Computed values

compound & symmetry & case & lab value & theory & remark & result \\
\hline
Ga2Sn2O5 & Cmmm & - & - & r2SCAN+rVV10 & - & calculated least direct gap 0.16 eV \\
Ge2SiO6 & Pbcn & - & - & HSE06 hybrid DFT & - & calculated least direct gap 5.02 eV; density 5.80 g/cm³; energy above competing phases 117 meV/atom \\
Be8SiB4 & R3m & - & - & HSE06 hybrid DFT & - & calculated least direct gap 0.14 eV \\
KNaPdTe$_{2}$ & Cmc2$_{1}$ & - & - & r2SCAN+rVV10 & - & calculated least direct gap 1.36 eV \\
Cs2Se & Pnma & - & - & HSE06 hybrid DFT & - & calculated least direct gap 2.76 eV \\
HfTiO$_{4}$ & I4$_{1}$md & spin polarisation off & - & r2SCAN meta-GGA & - & calculated least direct gap 2.93 eV \\
Cu$_{4}$Ti$_{3}$O$_{8}$ & P2/m & - & - & r2SCAN meta-GGA & - & calculated least direct gap 0.34 eV \\
PdGeSb2S6 & C2 & - & - & r2SCAN+rVV10 & - & calculated least direct gap 1.54 eV \\
Mg$_{2}$SiO$_{4}$ & Pmma & - & Mg2SiO4 (forsterite, Pnma): band gap 8.7 eV (300 K, normal-incidence specular reflectance) & HSE06 hybrid DFT & - & calculated least direct gap 6.55 eV \\
Au$_{8}$Sb$_{6}$Se$_{17}$ & P$\bar{1}$ & spin polarisation off & - & r2SCAN+rVV10 & - & calculated least direct gap 0.64 eV \\
LaBi3O6 & I4/mmm & - & - & r2SCAN+rVV10 & - & calculated least direct gap 1.58 eV \\
Ag2GaAlS4 & I-4 & - & - & HSE06 hybrid DFT & - & calculated least direct gap 2.70 eV; density 4.24 g/cm³; energy above competing phases 1 meV/atom \\
Bi$_{2}$CoSnO$_{6}$ & R3 & - & - & r2SCAN+U+rVV10 & - & calculated least direct gap 2.97 eV \\
ZrMo$_{2}$O$_{6}$ & P2$_{1}$/c & - & - & r2SCAN meta-GGA & - & calculated least direct gap 0.55 eV \\
Y2O2(O2) & P21/c & - & - & r2SCANh & - & calculated least direct gap 5.52 eV; calculated band gap with spin-orbit coupling 5.36 eV; density 5.53 g/cm³; energy above competing phases 58 meV/atom \\
wurtzite LiF & P63mc & - & LiF (Fm-3m): band gap 14.4 eV & HSE06 hybrid DFT & - & calculated least direct gap 10.02 eV \\
InMg$_{4}$PSe$_{4}$ & #26 & - & - & r2SCAN+rVV10 & - & calculated least direct gap 1.52 eV \\
NaNdF$_{4}$ & P3 & - & - & r2SCAN0 & 4f levels left out & calculated least direct gap 10.98 eV \\
GeWO$_{5}$ & P4/n & - & - & r2SCAN+rVV10 & - & calculated least direct gap 3.90 eV \\
GeS2 & I-42d & - & GeS2 (orthorhombic, Fdd2): density 2.94 g/cm³ (287 K) & HSE06 hybrid DFT & - & calculated least direct gap 3.78 eV; density 1.56 g/cm³; energy above competing phases 8 meV/atom \\
Tl2GeS3 & Cmc21 & - & - & HSE06 hybrid DFT & - & calculated least direct gap 2.06 eV \\
ZnInGaS$_{4}$ & I$\bar{4}$ & - & - & HSE06 hybrid DFT & - & calculated least direct gap 3.02 eV \\
FeScGaIrO$_{6}$ & P31m & - & - & HSE06 hybrid DFT & - & calculated least direct gap 1.81 eV \\
RbLi3TiS4 & P21/m & - & - & HSEsol & - & calculated least direct gap 3.54 eV; calculated band gap with spin-orbit coupling 3.49 eV; density 2.18 g/cm³; energy above competing phases 35 meV/atom \\
HgCd$_{2}$BeTe$_{4}$ & P$\bar{4}$2m & - & - & r2SCAN+rVV10 & - & calculated least direct gap 0.53 eV \\
Ge$_{2}$Si$_{3}$Se$_{5}$ & C2 & - & - & r2SCAN+rVV10 & - & calculated least direct gap 1.44 eV \\
La$_{3}$Cu$_{3}$MnO$_{7}$ & R3m & - & - & r2SCAN+U & - & calculated least direct gap 2.46 eV \\
Sc2B3N5 & P21 & - & - & r2SCAN meta-GGA & - & calculated least direct gap 1.96 eV \\
CaHf(BO$_{3}$)$_{2}$ & R3 & - & - & PBE0 & - & calculated least direct gap 7.70 eV; calculated band gap with spin-orbit coupling 7.68 eV; density 4.89 g/cm³; energy above competing phases 11 meV/atom \\
RbLiCl2 & Cmcm & - & - & r2SCAN meta-GGA & - & calculated least direct gap 5.91 eV \\
Al$_{2}$Sn$_{2}$O$_{5}$ & P$\bar{1}$ & - & - & r2SCAN+rVV10 & - & calculated least direct gap 0.40 eV \\
As₂TeSeS & No. 9 & - & - & r2SCAN+rVV10 & - & calculated least direct gap 1.01 eV; calculated band gap with spin-orbit coupling 0.94 eV \\